Computed values

r²SCAN+U shifted to the HSE06 gap predicts that NiMg₃₀SrO₃₂ [P4/mmm] has a long-wavelength refractive index of 1.70, an electronic part of the relative permittivity (εel) of 2.90, a refractive index at a wavelength of 589 nm of 1.72, a Δn (long-wavelength limit) of 0.000, a 589 nm birefringence of 0.000 and an Abbe number of 64.
r²SCAN shifted to the HSE06 gap predicts that La2MgPtO6 [P21/c] has an absorption threshold for vertical transitions at α = 1 μm⁻¹ of 4.18 eV, a calculated absorption onset relative to the band gap of 0.28 eV, an absorption threshold for vertical transitions at α = 10 μm⁻¹ of 4.45 eV, an α_dir(589 nm) of 0.00 per μm and an ideal solar conversion efficiency of a 0.5 micron thick PV cell without phonon-assisted absorption of 0.0 %.
r²SCAN+rVV10 predicts that In₂Y₂SeS₃ [P3m1] has a compression modulus of 46 GPa.
r²SCAN gives BaMgPd [P4/nmm] a wavelength of the dip in reflectivity of 570 nm and a reflectivity at the dip wavelength of 50 %.
r²SCAN predicts that BiCrPoO6 [P-31c] has an atomic volume of 13 Å3/atom.
r²SCAN predicts that LaYRhGa [Amm2] has an interband ε2 averaged over 800–2500 nm of 28.
r²SCAN gives GaRh₃Sc₄ [P4/mmm] an unscreened Drude ħω_p of 3.95 eV, a lowest principal unscreened plasma frequency of 3.81 eV, a first (lowest) plasmon energy of 12.39 eV, a Q_LSP (−ε′/ε″) at 633 nm of 0.23, an αs (opaque sample) of 43 % and a T_lum (film thickness 10 nm) of 37 %.
r²SCAN gives the 119Sn Mössbauer effect in Sn₂AlY₂ [Immm] a tin isomer shift referenced to SnO₂ or CaSnO₃ of 1.89 mm/s, a Mössbauer quadrupole splitting of tin of -1.56 mm/s, an electric field gradient Vzz at Sn of 16.6 ×10²¹ V/m² and an EFG asymmetry parameter η at the Sn site of 0.92.
r²SCAN+rVV10 predicts that the 119Sn Mössbauer effect in SnKCl₂F [P2₁/m] has a tin isomer shift referenced to SnO₂ or CaSnO₃ of 3.64 mm/s, a Mössbauer quadrupole splitting of tin of 1.57 mm/s, an electric field gradient Vzz at Sn of -18.8 ×10²¹ V/m² and an EFG asymmetry parameter η at the Sn site of 0.18.
GW (G₀W₀@r²SCAN) predicts that MgP₂O₆ [C2/c] has a calculated direct band gap of 9.83 eV, a quasiparticle weight at the valence band maximum of 0.82 and a CBM quasiparticle weight Z of 0.87.
r²SCAN+rVV10 gives ZrGaBr₇ [Pc] an elastic stiffness C46 of 0.1 GPa.
r²SCAN predicts that Sn₃Pd₄Ba₂As [P4̄m2] has an absorption cross section per particle volume (C_abs/V) for a small sphere immersed in water, 400 to 700 nm of 31 μm²/μm³ and an absorption cross section per particle volume (C_abs/V) for a small sphere immersed in water, 700 to 1350 nm of 4.8 μm²/μm³.
r²SCAN+U predicts that CuEu₂O₄ [I4/mmm] has a maximum spin moment within an atomic sphere of 5.95 Bohr magnetons.
r²SCAN+rVV10 predicts that BiSnSb [P3m1] has an interband ε2 at 3 eV of 2.0 and an interband ε2 at 5 eV of 1.2.
r²SCAN+U+rVV10 gives Cu(C₂SO₄F₃)₂·4H₂O [P1̄] a magnetisation μ0M of 0.034 T.
r²SCAN gives AuCuY₂Ge₂ [P3m1] an enthalpy of formation of -0.8 eV/atom.
r²SCAN gives RuNi₄Hf [F4̄3m] a log-log slope of magnetic moment versus volume of 2.11 and a bulk modulus of 215 GPa.
r²SCAN predicts that Ir₅PtS₈ [F4̄3m] has an unscreened Drude ħω_p of 2.94 eV, a lowest principal unscreened plasma frequency of 2.87 eV, a first (lowest) plasmon energy of 1.40 eV, a width of the transparency window above the plasmon of 0.00 eV, an αs (opaque sample) of 54 % and a T_lum (film thickness 10 nm) of 35 %.
r²SCAN gives Sc6SbTe2 [Pnma] a Fermi-level DOS projected onto Sc 3d orbitals (per eV per Sc atom) of 0.93, a Fermi-level DOS projected onto Sb 5s orbitals (per eV per Sb atom) of 0.004, a Fermi-level DOS projected onto Sb 5p orbitals (per eV per Sb atom) of 0.039, a Fermi-level DOS projected onto Te 5s orbitals (per eV per Te atom) of 0.004 and a Fermi-level DOS projected onto Te 5p orbitals (per eV per Te atom) of 0.037.
r²SCAN predicts that Mg2CuAg5 [Pbam] has an unscreened Drude ħω_p of 8.46 eV, a lowest principal unscreened plasma frequency of 8.38 eV, a first (lowest) plasmon energy of 7.66 eV, a Q_LSP (−ε′/ε″) at 633 nm of 8.9, an αs (opaque sample) of 14 % and a T_lum (film thickness 10 nm) of 61 %.
r²SCAN+U gives FeBaBP₂O₉ [P1̄] a conduction-band density-of-states effective mass of 26 m_0, an effective conduction band density of states (300 K) of 3.2e+21 cm⁻³, a splitting between the lowest CB and the next like-spin CB of 0.01 eV, a hole effective mass of 28 m_0, an effective hole mass for density of states calculations of 15 m_0 and an effective density of states for holes at room temperature of 1.4e+21 cm⁻³.
r²SCAN+rVV10 predicts that UPb₂Na₂Se₆ [C2/m] has a conduction-band density-of-states effective mass of 32 m_0, an effective conduction band density of states (300 K) of 4.5e+21 cm⁻³, an energy distance from the lowest conduction band to the next of 0.19 eV, a hole effective mass of 0.85 m_0, an effective hole mass for density of states calculations of 2.2 m_0 and an effective density of states for holes at room temperature of 8e+19 cm⁻³.
r²SCAN+rVV10 shifted to the HSE06 gap gives C11H16Cl2N2OPd [C2] an absorption threshold for vertical transitions at α = 1 μm⁻¹ of 4.43 eV, a calculated absorption onset relative to the band gap of 0.45 eV, an absorption threshold for vertical transitions at α = 10 μm⁻¹ of 5.01 eV, an α_dir(589 nm) of 0.00 per μm and an ideal solar conversion efficiency of a 0.5 micron thick PV cell without phonon-assisted absorption of 0.0 %.
r²SCAN gives Co₂Y₅B₆ [R3̄m] an average volume of yttrium atoms by Bader partitioning of 19.4 Å³, an average volume of cobalt atoms by Bader partitioning of 18.1 Å³ and an average volume of boron atoms by Bader partitioning of 8.8 Å³.
r²SCAN gives La2Rh3AgSn4 [P-4m2] a real part of the dielectric function at 633 nm of -1.1 and an imaginary relative permittivity (2nk) at 633 nm of 12.
r²SCAN predicts that Sn₃Ca₃Sr₄N₂ [Cmmm] has an interband ε2 at 0.5 eV of 7.9, an interband ε2 at 0.75 eV of 4.5, an interband ε2 at 1 eV of 4.8, an interband ε2 at 1.25 eV of 12, an interband ε2 at 1.5 eV of 12 and an interband ε2 at 2 eV of 11.
r²SCAN gives TiZr₃Hf₂N₆ [C2/m] an absorption cross section per particle volume (C_abs/V) for a small sphere immersed in water, 400 to 700 nm of 60 μm²/μm³ and an absorption cross section per particle volume (C_abs/V) for a small sphere immersed in water, 700 to 1350 nm of 1.2 μm²/μm³.
r²SCAN+U shifted to the HSE06 gap predicts that Mn₂Ti₃VP₆O₂₄ [P1] has a calculated absorption onset relative to the band gap of 0.00 eV, an absorption threshold for vertical transitions at α = 10 μm⁻¹ of 1.65 eV, an α_dir(589 nm) of 0.077 per μm and an ideal solar conversion efficiency of a 0.5 micron thick PV cell without phonon-assisted absorption of 14.0 %.
r²SCAN predicts that C₂₂H₁₈Cr₂HgO₁₀ [P1̄] has a r2SCAN-calculated gap in the absence of spin-orbit effects of 2.67 eV.
r²SCAN gives ZnAgCa₂F₈ [P1̄] an effective density of states for holes at room temperature of 8.6e+20 cm⁻³, an energy offset ΔE to the next same-spin valence band of 0.50 eV and a ΔE to VB top of opposite spin of 0.24 eV.
r²SCAN predicts that Zr6InSn [P-6m2] has a density of electronic states at εF of 0.55 per eV per atom.
r²SCAN+rVV10 shifted to the HSE06 gap gives K3CrS3 [C2/m] a n (λ = 589 nm, E at 45° to a) of 1.74, a refractive index at 33° from [001] at a wavelength of 589 nm of 1.85 and an index of refraction along b at a wavelength of 589 nm of 1.92.